Calculated properties

## Zn2MgSe3 (Cc, no. 9), (33-1) face
r2SCAN+rVV10 results
surface formation energy: 0.57 J/m2

## Ga2CaH2 (P-3m1, no. 164)
r2SCAN results
mean atomic volume: 14.3 A^3/atom

## Ti4Sr3BaO12 (P4/mmm, no. 123), (101) face
r2SCAN results
surface formation energy: 1.26 J/m2

## K16Na16Te16SO47 (P1, no. 1)
r2SCAN results
magnetic moment: 0.00 Bohr magnetons per atom

## PbAu3K2 (Pmma, no. 51), (001) face, sites: 1
RPA, on RPBE's structures results
remark: relaxed again to a volume 11% larger than its try's
RPA adsorption energy of O: 0.56 eV

## β-hafnium oxyphosphate
the study of doping limits (r2SCAN, against HSE06's band edges) results
p-type pinning energy relative to the VBM: 0.97 eV
n-type pinning energy below the CBM: 1.13 eV

## Co3Zn2O8 (C2/m, no. 12)
r2SCAN results
E_form: -1.26 eV/atom

## MgKSb (P4/nmm, no. 129), (001) face
r2SCAN results
valence band maximum below the vacuum level: 2.36 eV

## Pb2Li2S3 (C2/m, no. 12), (111) face
r2SCAN+rVV10 results
surface formation energy: 0.38 J/m2

## Hf3GeO8 (I-42m), interstitial Fe
the study of a defect (r2SCAN, against HSE06's band edges) results
defect formation energy at mid-gap under the most favorable growth conditions: 3.55 eV
interstitial E_f at EF = Eg/2 (elemental chemical potential): 3.44 eV

## scrutinyite (plumbic oxide), boron interstitial
r2SCAN results
binding energy (BE) of one additional B atom: 5.21 eV
effective volume of one added boron atom: 28.1 Å3
change in total magnetic moment of the cell on adding one B atom: 0.00 Bohr magnetons

## Al3Fe14Dy2 (R3m, no. 160), (10-11) face
r2SCAN results
surface formation energy: 1.77 J/m2

## CdAgSb (F-43m, no. 216), (110) face
r2SCAN+rVV10 results
work function: 4.63 eV

## Cu2RbI3 (Pnma, no. 62), (011) face
r2SCAN results
surface formation energy: 0.14 J/m2

## MgBe2Te3 (Cmc21)
r2SCANh results
mean atomic volume: 25.8 A^3/atom

## ZnCd2Te3 (Cc, no. 9)
DD-RSH-CAM with spin-orbit coupling results
calculated lowest direct band-to-band transition energy minus band gap in DD-RSH-CAM: 0.00 eV